Within r2SCAN+rVV10, a surface Ga atom (bonded to 3 O, and to N of the adsorbate; 1.0 Å below the adsorbate-free surface's top heavy atom) beside reacted Zr(NMe2)4 (turned into C8H25N4Zr (with H from the slab, on Ga and O)) on amorphous InGaZnO4 with 6.9 OH per nm² (coverage 0.86 per nm²) (remark: one small patch, and a learned potential made the glass; the surface is metastable, as it has a lower form; other products may be lower) is found to have a distance from Ga to its nearest bonded O neighbour of 1.84 Å, a longest Ga–O bond length of 1.88 Å and a gallium–nitrogen bond distance to the adsorbate of 1.96 Å.